Computed values

TiZn6 [R-3m] by r2SCAN+rVV10 => density of states within about 0.2 eV of the Fermi level 0.433 states/eV per atom
Ga4BAs5 [I-4], Ge substituting for As (next to 4 Ga), 1 in 15 by rVV10 => computed widest gap near the Fermi level 0.776 eV, computed gap between filled and empty levels 0.000 eV
V2O3 [C2/m], (001) surface, 12.9 Å film by DFT-PBEsol (remark: doubtful) => work function 3.85 eV [experiment: V2O3 (R-3c): work function 4.9 eV (average for clean surface)]
Ga₆Ti₅V(001) slab [No. 71], 11.7 Å film by DFT-PBEsol => work function 4.08 eV
AlInPSb(112̄0) slab [No. 160], 4.2 Å film by DFT-r2SCAN => surface energy 0.35 J/m2
Ca₂Ni₄P₃Zn [No. 21], Se on the P site (Se_P) (5-fold site), 1 in 9 by HSE12s => density of states within about 0.4 eV of the Fermi level 0.301 states/eV per atom
Cd3S2Te [Imm2], (010) surface, 12.8 Å film by DFT-HSE06 => surface energy 0.40 J/m2
ordered In₀.₂₅Ga₀.₇₅Se [No. 10], 2D sheet, 2 layers by PBEsol+D3(BJ) => hole mass (harmonic mean over directions) 2.605 m_e
Al₂InO₆Sc [No. 8] by DFT-r2SCAN => mean distance from Sc to its 6 nearest neighbours 2.171 Å, mean distance from Al to its 6 nearest neighbours 1.944 Å
Mn₄TiV₅(101) slab [No. 123], 11.2 Å film by PET-OMat-S (machine-learned potential) => surface energy 2.92 J/m2
Cu₂HgSSnTe₃ [No. 8], In on the Hg site (In_Hg), 1 in 4 by DFT-r2SCAN => lattice constant a 8.666 Å, lattice constant b 8.613 Å, lattice constant c 7.392 Å, mean distance from the doped site to its 4 nearest neighbours 2.765 Å, change in volume per atom 0.826 %
AlLa₂O₆Sc [No. 148] by DFT-HSE06 (remark: doubtful: the cell and its end members may not have kept one structure) => energy of mixing from LaAlO3 and LaScO3 in the R-3c structure 11.63 meV/atom
Na4GaI5 [C2/m], (100) surface, 6.6 Å film by PET-MAD-S 1.6 (machine-learned potential) => surface energy 0.34 J/m2
TiRu4Al3 [I4/mmm], neutral Ti vacancy, 32-atom cell by WC => density of states within about 0.4 eV of the Fermi level 0.854 states/eV per atom
AuBi₂Cu₃Sn₂(112̄0) slab [No. 156], 8.6 Å film by DFT-PBEsol => work function 4.47 eV
MgNi₄P₂(112̄0) slab [No. 166], 5.6 Å film by DFT-r2SCAN => density of states within about 0.2 eV of the Fermi level 0.551 states/eV per atom